DFT results

- initially bare Ru(10-10), after adsorbing 26.2 F per nm², 0.92 nm² cell: r2SCAN+rVV10 (remark: a rebuilt layer, which a real surface needn't reach; its electronic state is in doubt; r2SCAN+rVV10's magnetism here may be an artefact) number of broken back bonds in the cell 25
- α-cristobalite SiO$_{2}$(101) slab with 4.9 single Si–OH groups per square nanometer of surface, reaction O-SiH3* + H2Se → O-SiH2(SeH)* + H2 (co-reactant's ligand exchange; following O-H* + SiH3(NiPr2) → O-SiH3* + HNiPr2; the grafted Si is bonded to one O of the surface), 1.63 nm² supercell: transition-state theory on rev-vdW-DF2//r2SCAN+rVV10 (remark: r2SCAN+rVV10 missed its lab check on barriers) log10 of the rate constant of crossing the barrier in s⁻¹ (from the adsorbed state, 300 °C) -3.3, log10 of the rate constant of crossing the barrier in s⁻¹ (from the adsorbed state, 400 °C) -1.2
- HfZrO4 (Pc), C on O's site next to Ta on Hf's site, polar orthorhombic phase, Hf and Zr in alternate (001) planes, charge 0, spin 1/2, on the O site with 2 Hf and 1 Zr at a mean 2.11 Å, about C1 symmetry, nucleus: Zr with 6 O at 2.04 to 2.30 Å and 1 C at 2.26 Å, 2.26 Å from the atom with the most spin: DD-PBE0 on HSE06 geometries (remark: hardly checked against measurements for such a metal; this charge is never the stable one; the isotropic part lacks core polarization) axial ⁹¹Zr hyperfine coupling b (A∥ = a + 2b) -1.38 MHz
- diamond cubic Si (#227), Ga–Ga complex (Ga$_{Si}$–Ga$_{Si}$), net magnetization 0 μB (q = 0), 1 μB (q = -1): DD-r2SCAN (remark: such barriers missed their lab check, and real ones can be far lower) Marcus capture barrier (electron capture at charge 0) 0.19 eV, Marcus capture barrier (hole capture at charge -1) 0.04 eV